DFT results

Q: What does DD-PBE0 on HSE06 geometries give for the point defect Ni$_\text{i}$ in alpha-alumina (R$\bar{3}$c) (charge +2, spin 1, about S6 symmetry, nucleus: Al with 6 O at 1.82 to 1.98 Å and 1 Ni at 2.24 Å, 2.24 Å from the atom with the most spin, mean of 2 alike) (remark: the isotropic part lacks core polarization)?
A: The isotropic ²⁷Al hyperfine coupling a is -5.28 MHz and the axial ²⁷Al hyperfine coupling b (A∥ = a + 2b) is 1.15 MHz.

Q: What does DD-RSH-CAM give for the point defect H$_\text{i}$ in cubic ordered AlSb$_{0.125}$As$_{0.875}$ (F$\bar{4}$3m) (ordered alloy)?
A: The distance from the H atom to its nearest neighbour, As (charge +1) is 1.57 Å and the distance from the H atom to its nearest neighbour, Al (charge -1) is 1.88 Å.

Q: What does optB88-vdW//rev-vdW-DF2 give for the reaction Al(CH3CH(CH2)CH3)2(iPr-amd)* → Al(CH3CH(CH2)CH3)2* + iPr-amd* on Al-terminated NiAl(100) (iPr-amd: N,N'-diisopropylacetamidinate) (remark: this method puts whole depositions too far uphill)?
A: The reaction energy (each species adsorbed separately) is -0.84 eV.

Task: estimate the BEEF-vdW + harmonic transition-state theory on rescaled rev-vdW-DF2 geometries and vibrations result for outward diffusion of F on Si-terminated TiSi$_{2}$ (C49) (021) (axes a < c < b, 1.2 F atoms/nm², from its most stable site 2.37 to 4.73 Å deep to that up to 2.37 Å deep) (remark: not checked against measurements; the real surface would probably be partly covered by its own adatoms; metastable, as a structure with a displaced host atom lies lower; a lower route may have been missed; almost no barrier, so only a formal rate).
Answer: log10 of the rate constant in s⁻¹ (200 °C) 12.8, log10 of the rate constant in s⁻¹ (300 °C) 12.8 and log10 of the rate constant in s⁻¹ (400 °C) 12.9

Q: What does r2SCAN give for Rh on Zr's site in Pb2ZrTiO6 (R3m) (remark: the spin is unsure)?
A: The local moment on the Rh atom (charge +1, in its PAW sphere) is 1.02 μB and the local moment on the Rh atom (charge 0, in its PAW sphere) is 0.61 μB.

Task: estimate the HSE06 on r2SCAN geometries result for interstitial Ni in amorphous As$_{2}$Se$_{3}$ (q = +3 e, Fermi level in mid-gap, arithmetic mean over the global-minimum sites of the cells) (remark: not checked against measurements; a learned potential made the glass; charge or spin leaves the guest in some cells; an electronic state is unsure; the guest binds to a flaw of the glass in some cells).
Answer: solution energy (against a free Ni atom) -2.09 eV

Task: estimate the r2SCAN+rVV10 result for the band of the Si-O stretch of OH bonded to Si (mixed with the motion of the slab's own bonds; the higher in wavenumber of 2 such; 2 modes per cell) at the reacting site before the step O-HfCl3* + HCOOH → O-HfCl2(O2CH)* + HCl (earlier: HfCl4 binds at O-H and loses Cl as HCl) on α-cristobalite SiO2(101) with 4.9 single silanols per nm² (1.6 nm² cell) (remark: such values missed their lab check in r2SCAN+rVV10).
Answer: harmonic wavenumber (intensity-weighted mean) 983 cm-1 and harmonic wavenumber with D in place of H 959 cm-1

Q: What does HSE06 on r2SCAN geometries give for an O atom (bonded to 2 In and 1 Ga; 3.88 Å from the defect) at interstitial H (charge +1; as a hydroxyl; nearest metals Ga at 2.5 Å, In at 2.9 Å, In at 2.9 Å, Ga at 3.0 Å and Ga at 3.2 Å) in amorphous In-Ga oxide (In:Ga = 1:2) (remark: such values missed their lab check; a learned potential made the glass; the structure isn't a minimum in HSE06)?
A: The quadrupole coupling C_Q of ¹⁷O is 5.66 MHz.

Q: What does harmonic transition-state theory on optB88-vdW//rev-vdW-DF2 give for H$_{2}$O* dissociation to OH* and H* on the Ru(0001) surface at a Cp precoverage of 1.9 nm⁻² (1.59 nm² of surface per periodic cell) (remark: the same calculation in rev-vdW-DF2 missed its lab check on clean surfaces' barriers; any barrier to entering the layer is left out)?
A: The log10 of the reaction probability per collision from the gas (300 °C, if the layer doesn't block it) is -3.2.

Q: What does LC-ωPBE-D3(BJ)/SMD//B3LYP-D4 with no outer waters give for the aqueous conversion of [Sn(C2O4)(OH)3(H2O)]⁻ (distorted octahedral, singlet, ligand bound by 2 carboxyl O) to [Sn(C2O4)(OH)3]⁻ (trigonal bipyramidal, singlet, ligand bound by 2 carboxyl O) (balanced by liquid water; ligand, in any protonation state: oxalate) (remark: not checked against measurements)?
A: The standard Gibbs energy change at 25 °C is 9.9 kJ/mol.

Task: estimate the r2SCAN result for a C dangling bond with three Si neighbors and an added S atom near the polar 4H-SiC/SiO$_{2}$ interface (0.9 Å deep in 4H-SiC, interface 2, C-face (000$\bar{1}$) 4H-SiC/SiO$_{2}$) (remark: one site in one model; the site was built around H, so may be tight; a lower structure may be missing; not checked against measurements).
Answer: binding energy (positive if bound) relative to a free S atom (charge -1 before and after) 2.25 eV and binding energy (positive if bound) relative to a free S atom (Fermi level at the CBM of 4H-SiC) 2.25 eV

Q: What does LC-ωPBE-D3(BJ)/SMD//B3LYP-D4 give for the Ge–Ge bond-breaking reaction between water and Ge(GeH$_{3}$)$_{2}$(OH)-GeH$_{3}$ (a cluster representing germanium) under aqueous conditions with H$_{3}$PO$_{4}$ as the assisting species (3 extra explicit H2O, [etchant] = 1 M, direct route, no adduct) (remark: this method missed its lab check; ωB97M-V's barriers for Ge and SiGe are far above those from measured etch rates)?
A: The Gibbs energy barrier at 25 °C (largest rise from the reactants or any minimum reached first) is 155.4 kJ/mol and the log10 of the Eyring rate per bond in s⁻¹ (25 °C, 1 mol/L of etchant) is -14.4.

Q: What does r2SCAN+rVV10 give for the point defect Ba$_\text{Mo}$ in alpha-molybdenum ditelluride (remark: this charge state isn't settled)?
A: The Bader charge of the Ba atom (defect charge 0) is 1.07 e, the Bader charge of the Ba atom (defect charge -2) is 1.05 e and the Bader charge of the Ba atom (defect charge -3) is 1.03 e.

Q: What does RPBE//rev-vdW-DF2 give for the reaction CH2CHC* + O* → CHCHC* + OH* on Pt(111)?
A: The activation barrier from the separately adsorbed reactants is 1.43 eV.

Q: What does ωB97X-D3(BJ) give for the transition state of the gas-phase silylation Ti(CH3)2Cp2 + SiH4 → Ti(SiH3)(CH3)2Cp + CpH (S = 0 pathway)?
A: The Ti-C distance (breaking bond) is 2.36 Å, the Ti-C Mayer bond order (breaking bond) is 1.65, the H-Si distance (breaking bond) is 2.20 Å, the H-Si Mayer bond order (breaking bond) is 0.13, the Ti-Si distance (forming bond) is 2.56 Å and the Ti-Si Mayer bond order (forming bond) is 0.74.

Task: estimate the PBEsol on HSE06 geometries result for the (N$_\text{O}$–N$_\text{O}$) defect complex in monoclinic zirconia (P2$_{1}$/c) (charge +1, spin 1/2, on the O site with 3 Zr at a mean 2.09 Å and the O site with 3 Zr at a mean 2.09 Å, about C1 symmetry, nucleus: Zr with 6 O at 2.04 to 2.30 Å and 1 N at 2.22 Å, 3.07 Å from the atom with the most spin).
Answer: quadrupole coupling eQVzz/h of ⁹¹Zr -25.2 MHz and net spin on the atom (in its Voronoi cell) 0.047 electrons

Task: estimate the r2SCAN + T-matrix result for the point defect Ir$_\text{Ga}$ in gallium arsenide (defect charge +1, spin magnetic moment 1 μ$_{B}$) (remark: not checked against measurements; the defect's scattering is probably a little low; a charged defect's resonance can depend on the cell's size; leaves out scattering by the defect's spin or reorientation; rough, as its electronic state depends on the k-points).
Answer: lowest resonant phonon-scattering frequency (sharp or broad, from the scattering phase shifts) 1.3 THz

Q: What does r2SCAN on HSE06 geometries give for Nb on Hf's site next to interstitial F in monoclinic HfO2 (P21/c) (charge +1, spin 1/2, about C1 symmetry, nucleus: F with 2 O at 2.09 to 2.34 Å and 3 Hf at 2.23 to 2.42 Å, part of the defect, 2.09 Å from the atom with the most spin) (remark: in a test radical the isotropic part was over 25% off the all-electron value)?
A: The isotropic ¹⁹F hyperfine coupling a is 325 MHz and the axial ¹⁹F hyperfine coupling b (A∥ = a + 2b) is 189 MHz.

Q: What does PBEsol on HSE06 geometries give for Fe on Hf's site in HfSiO4 (I41/amd) (charge -1, spin 5/2, about D2d symmetry)?
A: The net spin on all the Fe atoms is 4.12 electrons, the net spin on all the Hf atoms is 0.02 electrons, the net spin on all the O atoms is 0.83 electrons and the net spin on all the Si atoms is 0.04 electrons.

Task: estimate the PW6B95-D3(BJ)//ωB97X-D3(BJ) result for the reactant complex of the gas-phase ligand exchange Ru(Me-amd)2(CO)2 + SiH2I2 → Ru(Me-amd)I(CO)2 + SiH2IN(C(CH3)(NCH3))(CH3) (singlet; Me-amd: N,N'-dimethylacetamidinate) (remark: not checked against measurements).
Answer: enthalpy at 298 K relative to the separated reactants -54.2 kJ/mol

Task: estimate the HSE06 result for the (Mg$_\text{Ga}$–B$_\text{Ga}$) defect complex in gallium nitride (charge 0, spin 1/2, about C1 symmetry, nucleus: N with 4 Ga at 1.94 to 1.96 Å, 2.97 Å from the atom with the most spin).
Answer: principal ¹⁴N hyperfine value (smallest in size) 1.92 MHz, principal ¹⁴N hyperfine value (middle in size) 1.92 MHz, principal ¹⁴N hyperfine value (largest in size) 9.28 MHz and core-polarization part of the isotropic ¹⁴N hyperfine coupling -2.37 MHz

Task: estimate the r2SCAN-D4/SMD//B3LYP-D4 result for the wet-chemical oxidation of the germanium–silicon bond in Ge(OH)$_{2}$F–SiH$_{3}$ (SiGe cluster model) by aqueous peracetic acid (explicit solvation by 3 extra waters, 1 molar etchant, oxidation in more than one elementary step) (remark: this method missed its lab check; ωB97M-V's barriers for Ge and SiGe are far above those from measured etch rates).
Answer: Gibbs energy barrier at 25 °C (largest rise from the reactants or any minimum reached first) 53.4 kJ/mol and log10 of the Eyring rate per bond in s⁻¹ (25 °C, 1 mol/L of etchant) 3.4

Task: estimate the RPBE at r2SCAN's lattice result for the point defect Li$_\text{Zn}$ in zinc oxide (charge -1, C3v symmetry, local vibrational mode: the 2nd highest of 2, in a phonon gap) (remark: its lab check passed, but had no case like this).
Answer: harmonic wavenumber 347 cm-1

Task: estimate the optB88-vdW//rev-vdW-DF2 result for the decomposition of surface-bound CH$_{3}$CH$_{2}$I to surface-bound CH$_{2}$CH$_{2}$I and H on Mo(110) with 5.3 coadsorbed I atoms per nm² (1.12 nm² of surface per periodic cell) (remark: the same calculation in rev-vdW-DF2 missed its lab check on clean surfaces' barriers; the barrier may be too high, as the path starts above the reactants' lowest state; the clean surface's value is doubtful; the saddle is mainly another motion than the bond's breaking; further bonds break past the saddle).
Answer: energy of the transition state less that on the clean surface, both relative to the gas 1.10 eV